Simulation summary

Ag3PS4 [Pmn21], Si substituting for S (site 2 of 3), 1 in 16
functional: DFT-r2SCAN
substitution energy: 2.31 eV

InGa₃Al₃N₇ [R3m], point defect Ga_Al⁰ (site 3 of 3), 42-atom cell, from the pure elements
functional: r2SCAN+rVV10
remark: doubtful: it includes the strain energy of another functional's geometry
formation energy: 1.79 eV

Ti3Rh [Cmcm], Ta substituting for Ti (site 1 of 2), 1 in 24
functional: PET-MAD-S 1.6 (machine-learned potential)
substitution energy: 0.25 eV

Pd7SnP2 [Fmmm], (110) surface, 4.0 Å film
functional: HISS
calculated band gap: 0.00 eV

MgCdTe₂(110) slab [Pmc2₁], 11.9 Å film
functional: DFT-PBEsol
ionization potential: 5.58 eV

Pb4SnSe4Te [Cm], (010) surface, 8.7 Å film
functional: DFT-PBEsol
electron affinity: 3.81 eV

Ti₃Co₅ [Cmmm]
functional: DFT-PBEsol
density of states within about 0.4 eV of the Fermi level: 0.771 states/eV per atom
spin polarisation near the Fermi level: -9.27 %
largest spin moment on one atom: 0.341 μB

CaCuSb [P63/mmc], (11-20) surface, 4.4 Å film
functional: DFT-r2SCAN
mean distance to the nearest neighbour: 2.635 Å
distance between the film's outermost nuclei: 2.516 Å
shortest distance between two atoms: 2.518 Å